Simulation summary

Compound & Case & Functional & Remark & Result \\
\hline
amorphous In-Zn oxide (In:Zn = 1:1) & Zn atom (bonded to 4 O; 3.80 Å from the defect) at an O vacancy holding one H (charge +1; as H on metal; the missing O was bonded to 1 In and 3 Zn; nearest metals In at 1.8 Å, Zn at 2.1 Å, Zn at 2.3 Å, Zn at 3.1 Å and Zn at 3.3 Å) & HSE06 on r2SCAN geometries & such values missed their lab check; a learned potential made the glass; includes a lasting rearrangement of the glass & ⁶⁷Zn quadrupole coupling C_Q (eQV_zz/h) 35.1 MHz \\
Ge & substitutional Cr dopant (Cr$_\text{Ge}$), at the measured lattice, charge -1, spin 3/2, about C3v symmetry, nucleus: Ge with 4 Ge at 2.43 to 2.45 Å, 6.12 Å from the atom with the most spin, mean of 3 alike & hybrid DFT (HSE06) & may be spin-contaminated; sensitive to the k-mesh; the isotropic part lacks core polarization & ⁷³Ge principal hyperfine coupling constant of smallest magnitude -2.51 MHz; intermediate-magnitude principal value of the ⁷³Ge hyperfine tensor -2.55 MHz; largest-magnitude principal value of the ⁷³Ge hyperfine tensor -2.66 MHz \\
MgO & Zn at the Mg position (Zn$_\text{Mg}$), charge +1, spin 1/2, about D2h symmetry, nucleus: Zn with 6 O at 2.02 to 2.13 Å, part of the defect, 2.02 Å from the atom with the most spin & hybrid DFT (HSE06) & the isotropic part lacks core polarization & ⁶⁷Zn Fermi contact parameter a -80.1 MHz; ⁶⁷Zn anisotropic hyperfine constant b (A∥ = a + 2b) 14.7 MHz \\
a-Al$_{2}$O$_{3}$ on a-In$_{3}$GaZn$_{2}$O$_{8}$ & O atom (bonded to 3 Al at 1.73 to 1.89 Å; 2.9 Å from the defect's centre; 3.2 Å into the amorphous Al2O3 from the interface) at an O vacancy with added N (charge -1; 5.3 Å into the amorphous Al2O3 from the interface) in a stack & HSE06 ΔSCF & atoms' shifts narrowly missed their lab check; one small model of the interface & O 1s core-level shift with respect to the mean binding energy in the interior of a-Al$_{2}$O$_{3}$ without the defect -0.75 eV \\
reaction of the F⁻ anion with Si(GeH$_{3}$)(OH)$_{2}$–GeH$_{3}$ (model compound for SiGe) that cleaves the Si–Ge linkage in water & microsolvated by 4 extra waters, 1 mol/L etchant, associative route & PBE0-D3(BJ)/SMD//B3LYP-D4 & this method missed its lab check & Gibbs free energy of association of the separated reactants into the reactant complex at 25 °C 3.7 kJ mol⁻¹; ΔG$_{TS1}$ relative to the sum of the isolated reactants (Si–F bond making, T = 25 °C) 35.9 kJ mol⁻¹; Gibbs free energy of the first intermediate (adduct) relative to the separated reactants at 25 °C 23.6 kJ mol⁻¹; Gibbs energy of the Si–Ge cleavage transition state (TS2) at 25 °C measured from the reactants at infinite separation 29.1 kJ mol⁻¹; free energy of intermediate 2, with the bond cleaved and a new group on the centre, relative to the isolated reactants at 25 °C 3.4 kJ mol⁻¹; free energy of the third activated complex (H transfer) relative to the sum of the individual reactant free energies at 25 °C 13.3 kJ mol⁻¹ \\
Ru(acac)3 adsorbed on Al-terminated RuAl(100) precovered with 2.5 CH3 per nm² & 1.61 nm² cell, acac: acetylacetonate & r2SCAN+rVV10//rev-vdW-DF2 & the same calculation in rev-vdW-DF2 missed its lab check on clean surfaces & adsorption energy E$_{ads}$ (negative = bound) -3.62 eV; change in adsorbate binding energy from the clean surface (positive = weakened, negative = strengthened) -0.19 eV \\
3C-SiC (F-43m) with V on 3.12% of the Si sites (1.5×10²¹ cm⁻³) & periodic array of neutral dopants, at the undoped r2SCAN lattice, site symmetry -42m, no spin-orbit coupling & DFT (r2SCAN) & not checked against measurements; another form is close in energy, and other methods may prefer it; other states lie between the host-like edges & theoretical Δ(E$_{C}$ − E$_{V}$) on doping for the host-like band edges 0.110 eV \\
2H-WSe$_{2}$ (space group P63/mmc) with Mo replacing 4.17% of the W atoms (6.7×10²⁰ cm⁻³) & layered bulk, neutral dopants in a periodic supercell, undoped r2SCAN+rVV10 lattice parameters, without SOC & TASK on r2SCAN+rVV10 geometries & not checked against measurements & theoretical energy gap of the pure host crystal 1.395 eV; theoretical gap between occupied and unoccupied bands of the doped supercell at the sampled k-points 1.373 eV \\